Simulation summary

| Formula | Case | Theory | Remark | Result |
|---|---|---|---|---|
| bare cubic TaN(100), distorted | reaction Hf(NMe2)4 → Hf(NMe2)3* + NMe2* (Hf(NMe2)4 = tetrakis(dimethylamido)hafnium) at a full inhibitor layer of ethanol (bound by EtOH → C2H5O* + ½ H2; 7.8 per nm²), 1.54 nm² cell, gas at 10 Pa | transition-state theory on r²SCAN+rVV10 | not checked against measurements; a structure isn't fully relaxed; from a constrained structure, not a true saddle; its electronic state is in doubt; the final products' energy is unknown; the ideal slab's distortion is peculiar to this cell; the inhibitors move aside, over an unknown barrier; with estimated vibrations | base-10 logarithm of the per-site net rate in s⁻¹ at 150 °C, assuming no competing reactions -55.1; base-10 logarithm of the per-site net rate in s⁻¹ at 250 °C, assuming no competing reactions -45.9; base-10 logarithm of the per-site net rate in s⁻¹ at 350 °C, assuming no competing reactions -39.6 |
| amorphous SiO2 with 4.1 OH per nm² | reaction Ru(PhEt)(Et-chd) → Ru(PhEt)* + Et-chd (Ru(PhEt)(Et-chd) = (1-ethyl-1,4-cyclohexadiene)(ethylbenzene)ruthenium) at a full inhibitor layer of (dimethylamino)trimethylsilane (bound by SiMe3(NMe2) + H* → SiC3H9* + C2H7N; 2.8 per nm²), less one molecule per cell,, 1.45 nm² cell, gas at 10 Pa | transition-state theory on ωB97M-V//r²SCAN+rVV10 | not checked against measurements; a spectator ligand has slipped on or left its metal; from a constrained structure, not a true saddle; one patch of a glass that a learned potential made; the constraint may raise the top; the slab has a lower form; the true top may be higher; with estimated vibrations | base-10 logarithm of the per-site net rate in s⁻¹ at 150 °C, assuming no competing reactions -22.4; base-10 logarithm of the per-site net rate in s⁻¹ at 250 °C, assuming no competing reactions -18.5; base-10 logarithm of the per-site net rate in s⁻¹ at 350 °C, assuming no competing reactions -15.9 |
| clean Mo(110) | reaction Ru(cymene)(chd) → Ru(chd)* + cymene* (Ru(cymene)(chd) = (1,3-cyclohexadiene)(p-cymene)ruthenium), surface cell area 1.12 nm², p = 10 Pa | transition-state theory on r²SCAN+rVV10 | this method missed its lab check on sticking probabilities; a by-product's leaving isn't counted; a higher saddle may lie on the way; crowded by its periodic images; the adsorbed molecule has a nearly broken bond; the product can fall back, so it assumes a further step that takes 1 s; with estimated vibrations | base-10 logarithm of the per-site net rate in s⁻¹ at 150 °C, assuming no competing reactions -20.6; base-10 logarithm of the per-site net rate in s⁻¹ at 250 °C, assuming no competing reactions -16.3; base-10 logarithm of the per-site net rate in s⁻¹ at 350 °C, assuming no competing reactions -13.4; base-10 logarithm of the per-site net rate in s⁻¹ at 450 °C, assuming no competing reactions -11.3 |
| amorphous RuO<sub>2</sub> film on Ru(0001) bearing 3.8 OH/nm² (model of the native oxide on Ru) | reaction hexyne → C6H9* + H* (by C-H scission; hexyne = 3-hexyne), surface cell area 1.57 nm², p = 10 Pa | transition-state theory on r²SCAN+rVV10 | this method missed its lab check on sticking probabilities; one patch of a glass that a learned potential made; the product can fall back, so it assumes a further step that takes 1 s; with estimated vibrations | base-10 logarithm of the per-site net rate in s⁻¹ at 150 °C, assuming no competing reactions -5.8; base-10 logarithm of the per-site net rate in s⁻¹ at 250 °C, assuming no competing reactions -6.8; base-10 logarithm of the per-site net rate in s⁻¹ at 350 °C, assuming no competing reactions -8.2; base-10 logarithm of the per-site net rate in s⁻¹ at 450 °C, assuming no competing reactions -9.2 |
| β-Si<sub>3</sub>N<sub>4</sub>(0001) functionalized with Si-H (6.0 nm⁻²) and NH (6.0 nm⁻²) | reaction Si-H* + HfCp(NMe2)3 → Si-Hf(C5H5)(NMe2)2* + HNMe2 (HfCp(NMe2)3 = (cyclopentadienyl)tris(dimethylamido)hafnium), surface cell area 1.50 nm², p = 10 Pa | transition-state theory on optB88-vdW//r²SCAN+rVV10 | r2SCAN+rVV10 missed its lab check on sticking probabilities; a lower path may exist; with estimated vibrations | base-10 logarithm of the per-site net rate in s⁻¹ at 150 °C, assuming no competing reactions -19.3; base-10 logarithm of the per-site net rate in s⁻¹ at 250 °C, assuming no competing reactions -16.7; base-10 logarithm of the per-site net rate in s⁻¹ at 350 °C, assuming no competing reactions -14.9; base-10 logarithm of the per-site net rate in s⁻¹ at 450 °C, assuming no competing reactions -13.6 |
| 2×1-reconstructed Si(100) with both atoms of each dimer terminated by one H apiece | reaction Hf(OiPr)4 → HfC12H28O4(H)* (in which the surface's Si-H bond parts, with what it took from the surface in brackets; Hf(OiPr)4 = tetraisopropoxohafnium), surface cell area 2.36 nm², p = 10 Pa | transition-state theory on HSE06-D3(BJ)//r²SCAN+rVV10 | r2SCAN+rVV10 missed its lab check on sticking probabilities; other bonds change too; the product can fall back, so it assumes a further step that takes 1 s; with estimated vibrations | base-10 logarithm of the per-site net rate in s⁻¹ at 150 °C, assuming no competing reactions -9.1; base-10 logarithm of the per-site net rate in s⁻¹ at 250 °C, assuming no competing reactions -10.6; base-10 logarithm of the per-site net rate in s⁻¹ at 350 °C, assuming no competing reactions -11.6; base-10 logarithm of the per-site net rate in s⁻¹ at 450 °C, assuming no competing reactions -12.3 |
| bare amorphous HfO<sub>2</sub> substrate | reaction [C6H5N]H* + MoO2Cl2 → [C6H5N]MoO2Cl* + HCl at a full inhibitor layer of aniline (bound by aniline → C6H6N* + H*; 1.7 per nm²), less one molecule per cell,, surface cell area 1.19 nm², p = 10 Pa | transition-state theory on HSE06-D3(BJ)//r²SCAN+rVV10 | not checked against measurements; one patch of a glass that a learned potential made; the reference layer relaxed to a lower form; with estimated vibrations | base-10 logarithm of the per-site net rate in s⁻¹ at 250 °C, assuming no competing reactions 0.2; base-10 logarithm of the per-site net rate in s⁻¹ at 400 °C, assuming no competing reactions 3.4; base-10 logarithm of the per-site net rate in s⁻¹ at 550 °C, assuming no competing reactions 4.1 |
| clean Ru(0001) | reaction [C2F3O2]* + HfCl4 → Cl* + [C2F3O2]HfCl3* at a full inhibitor layer of CF3COOH (bound by CF3COOH → C2O2F3* + ½ H2; 6.3 per nm²), surface cell area 1.57 nm², p = 10 Pa | transition-state theory on rev-vdW-DF2//r²SCAN+rVV10 | not checked against measurements; from a constrained structure, not a true saddle; the top may be a constrained point on the way into the layer; with estimated vibrations | base-10 logarithm of the per-site net rate in s⁻¹ at 150 °C, assuming no competing reactions -26.6; base-10 logarithm of the per-site net rate in s⁻¹ at 250 °C, assuming no competing reactions -21.6 |
| wurtzite CoO(0001) with 5.7 bridging OH per nm² (a model of cobalt's native oxide) | reaction Ru(tmm)(CO)3 → C7H5O3Ru* + H* (by C-H scission; Ru(tmm)(CO)3 = tricarbonyl(trimethylenemethane)ruthenium) at a full inhibitor layer of ethanol (bound by EtOH + OH* → C2H5O* + H2O; 5.7 per nm²), 1.40 nm² cell, gas at 10 Pa | transition-state theory on r²SCAN+rVV10 | not checked against measurements; an unconfirmed saddle; the inhibitors move aside, over an unknown barrier; the product can fall back, so it assumes a further step that takes 1 s; with estimated vibrations | base-10 logarithm of the per-site net rate in s⁻¹ at 150 °C, assuming no competing reactions -43.0; base-10 logarithm of the per-site net rate in s⁻¹ at 250 °C, assuming no competing reactions -37.4; base-10 logarithm of the per-site net rate in s⁻¹ at 350 °C, assuming no competing reactions -33.6 |
| clean Cu(110) | reaction Ru(EtCp)2 → C14H17Ru* + H* (by C-H scission; Ru(EtCp)2 = bis(ethylcyclopentadienyl)ruthenium) at a full inhibitor layer of (dimethylamino)trimethylsilane (bound by SiMe3(NMe2) → SiC5H14N* + ½ H2; 1.9 per nm²), surface cell area 1.08 nm², p = 10 Pa | transition-state theory on r²SCAN+rVV10 | not checked against measurements; assumes that the H is carried off; with estimated vibrations | base-10 logarithm of the per-site net rate in s⁻¹ at 150 °C, assuming no competing reactions -12.3; base-10 logarithm of the per-site net rate in s⁻¹ at 250 °C, assuming no competing reactions -10.1; base-10 logarithm of the per-site net rate in s⁻¹ at 350 °C, assuming no competing reactions -8.6 |
| clean W(110) | reaction [C7H17NO2Si]H* + Hf(NMe2)4 → [C7H17NO2Si]Hf(NMe2)3* + HNMe2 (Hf(NMe2)4 = tetrakis(dimethylamido)hafnium) at a full inhibitor layer of (3-aminopropyl)triethoxysilane (bound by APTES → SiC7H18NO2* + C2H5O*; 1.3 per nm²), surface cell area 1.48 nm², p = 10 Pa | transition-state theory on r²SCAN+rVV10 | not checked against measurements; the reference layer relaxed to a lower form; with estimated vibrations | base-10 logarithm of the per-site net rate in s⁻¹ at 150 °C, assuming no competing reactions -7.2; base-10 logarithm of the per-site net rate in s⁻¹ at 250 °C, assuming no competing reactions -7.1; base-10 logarithm of the per-site net rate in s⁻¹ at 350 °C, assuming no competing reactions -7.1 |
| clean TiN(100) | reaction MoCl5 → MoCl4* + Cl* at a full inhibitor layer of methanesulfonic acid (bound by MeSO3H → CH3SO3* + ½ H2; 5.6 per nm²), less one molecule per cell,, surface cell area 1.78 nm², p = 10 Pa | transition-state theory on r²SCAN+rVV10 | not checked against measurements; each molecule is taken to wait as the bound ion; from a constrained structure, not a true saddle; the adsorbed precursor is ionized, so this holds only at about one per cell; the product can fall back, so it assumes a further step that takes 1 s; with estimated vibrations | base-10 logarithm of the per-site net rate in s⁻¹ at 250 °C, assuming no competing reactions 0.8; base-10 logarithm of the per-site net rate in s⁻¹ at 400 °C, assuming no competing reactions -1.6; base-10 logarithm of the per-site net rate in s⁻¹ at 550 °C, assuming no competing reactions -4.0 |
| amorphous Al2O3 with 7.2 OH per nm² | reaction [C2H5O]* + Mo(NtBu)2(NMe2)2 → NMe2* + [C2H5O]Mo(NtBu)2(NMe2) (Mo(NtBu)2(NMe2)2 = bis(tert-butylimido)bis(dimethylamido)molybdenum) at a full inhibitor layer of ethanol (bound by EtOH + OH* → C2H5O* + H2O; 5.4 per nm²), less one molecule per cell,, 1.11 nm² cell, gas at 10 Pa | transition-state theory on optB88-vdW//r²SCAN+rVV10 | not checked against measurements; crowded by its periodic images; from a constrained structure, not a true saddle; in the adsorbed product the ligand only bridges to the surface; one patch of a glass that a learned potential made; the constraint may raise the top; the slab has a lower form; with estimated vibrations | base-10 logarithm of the per-site net rate in s⁻¹ at 150 °C, assuming no competing reactions -12.6; base-10 logarithm of the per-site net rate in s⁻¹ at 250 °C, assuming no competing reactions -11.2; base-10 logarithm of the per-site net rate in s⁻¹ at 350 °C, assuming no competing reactions -10.3 |
| bare Ge(100) slab with buckled Ge–Ge dimers in p(2×2) periodicity | reaction Ge2H6 → GeH2(GeH3)* + H*, surface cell area 1.28 nm², p = 10 Pa | transition-state theory on rev-vdW-DF2//r²SCAN+rVV10 | this method missed its lab check on sticking probabilities; a lower path may exist; the product can fall back, so it assumes a further step that takes 1 s | base-10 logarithm of the per-site net rate in s⁻¹ at 150 °C, assuming no competing reactions 0.2; base-10 logarithm of the per-site net rate in s⁻¹ at 250 °C, assuming no competing reactions -0.3; base-10 logarithm of the per-site net rate in s⁻¹ at 350 °C, assuming no competing reactions -2.0; base-10 logarithm of the per-site net rate in s⁻¹ at 450 °C, assuming no competing reactions -3.4 |
| OH-terminated wurtzite ZnO(0001) with a bridging hydroxyl density of 5.6 nm⁻² | reaction [C6H5N]H* + Hf(NMe2)4 → [C6H5N]Hf(NMe2)3* + HNMe2 (Hf(NMe2)4 = tetrakis(dimethylamido)hafnium) at a full inhibitor layer of aniline (bound by aniline + OH* → C6H6N* + H2O; 4.9 per nm²), surface cell area 1.44 nm², p = 10 Pa | transition-state theory on optB88-vdW//r²SCAN+rVV10 | not checked against measurements; from a constrained structure, not a true saddle; the final products' energy is unknown; the polar slab has an unscreened field; with estimated vibrations | base-10 logarithm of the per-site net rate in s⁻¹ at 150 °C, assuming no competing reactions -90.1; base-10 logarithm of the per-site net rate in s⁻¹ at 250 °C, assuming no competing reactions -74.3; base-10 logarithm of the per-site net rate in s⁻¹ at 350 °C, assuming no competing reactions -63.6 |
| amorphous MoO<sub>3</sub> slab with a surface OH density of 4.1 per nm², modeling the native oxide on molybdenum | reaction O-H* + Ru(EtCp)2 → O-Ru(EtCp)* + EtCpH (Ru(EtCp)2 = bis(ethylcyclopentadienyl)ruthenium) at a full inhibitor layer of 3-hexyne (bound by hexyne + H* → C6H11*; 2.7 per nm²), less one molecule per cell,, surface cell area 1.46 nm², p = 10 Pa | transition-state theory on HSE06-D3(BJ)//r²SCAN+rVV10 | not checked against measurements; an unconfirmed saddle; one patch of a glass that a learned potential made; the separated products may be too high; with estimated vibrations | base-10 logarithm of the per-site net rate in s⁻¹ at 150 °C, assuming no competing reactions -24.4; base-10 logarithm of the per-site net rate in s⁻¹ at 250 °C, assuming no competing reactions -20.0; base-10 logarithm of the per-site net rate in s⁻¹ at 350 °C, assuming no competing reactions -16.9 |
| bare C54-TiSi2(001) | reaction C5H7O2* + H2 → Hacac + H* at a full inhibitor layer of acetylacetone (enol) (bound by Hacac → C5H7O2* + H*; 2.6 per nm²), 1.57 nm² cell, gas at 10 Pa | transition-state theory on optB88-vdW//r²SCAN+rVV10 | r2SCAN+rVV10 missed its lab check on layers' densities and losses; from a constrained structure, not a true saddle; the slab has a lower form; with estimated vibrations | base-10 logarithm of the per-site net rate in s⁻¹ at 150 °C, assuming no competing reactions -24.8; base-10 logarithm of the per-site net rate in s⁻¹ at 250 °C, assuming no competing reactions -18.6; base-10 logarithm of the per-site net rate in s⁻¹ at 350 °C, assuming no competing reactions -14.4; base-10 logarithm of the per-site net rate in s⁻¹ at 450 °C, assuming no competing reactions -11.5 |
| Si0.5Ge0.5(100)-(2×1), with one H on each dimer atom | reaction Si-H* + GeCl4 → Si-GeCl3* + HCl, 1.22 nm² cell, gas at 10 Pa | transition-state theory on HSE06-D3(BJ)//r²SCAN+rVV10 | r2SCAN+rVV10 missed its lab check on sticking probabilities; one random arrangement of the alloy; other bonds change too; with estimated vibrations | base-10 logarithm of the per-site net rate in s⁻¹ at 150 °C, assuming no competing reactions -13.1; base-10 logarithm of the per-site net rate in s⁻¹ at 250 °C, assuming no competing reactions -10.5; base-10 logarithm of the per-site net rate in s⁻¹ at 350 °C, assuming no competing reactions -8.7; base-10 logarithm of the per-site net rate in s⁻¹ at 450 °C, assuming no competing reactions -7.4 |